Calculated properties

| formula | symmetry | system | functional | remark | formation energy E_f [eV] |
|---|---|---|---|---|---|
| InGa3SeS3 | P3m1 | neutral V_Se, pure-element reservoirs, 32-atom supercell | r2SCAN+D3(BJ)-ATM | - | 3.03 |
| ScAl3N4 | Pmm2 | neutral V_N (next to 3 Al and 1 Sc), pure-element reservoirs, 32-atom supercell | PBE | - | 4.57 |
| TaNbP2 | Cm | neutral H_i, pure-element reservoirs, 24-atom supercell | rSCAN | doubtful: it includes the strain energy of another functional's geometry | -0.01 |
| In2PAs | P-4m2 | neutral In_P, pure-element reservoirs, 32-atom supercell | PBE+D3 | doubtful: it includes the strain energy of another functional's geometry | 2.13 |
| TiWAl6 | P4/mmm | neutral C_i, pure-element reservoirs, 32-atom supercell | r²SCAN | doubtful: it includes the strain energy of another functional's geometry | 1.31 |
| TaNbN2 | Pm | neutral V_N (site 3 of 6), pure-element reservoirs, 24-atom supercell | SevenNet-l3i5 (machine-learned potential) | - | 3.71 |
| SnGe5Se6 | Pm | neutral Se vacancy (site 2 of 4), 24-atom cell, from the pure elements | PBEsol | - | 2.16 |
| Gd2O3 | Ia-3 | neutral O interstitial, 40-atom cell, Gd-rich | PBE | - | 6.79 |